PET-OMat-S (machine-learned potential) run on MgZr6N [P-1], neutral Zr interstitial, 24-atom cell, from the pure elements finished: formation energy = 2.05 eV
r2SCAN+SOC run on LaRh6Ge3As [P-6m2], Bi substituting for Ge, 1 in 9 (remark: doubtful: it includes the strain energy of another functional's geometry) finished: ΔE_sub = 1.93 eV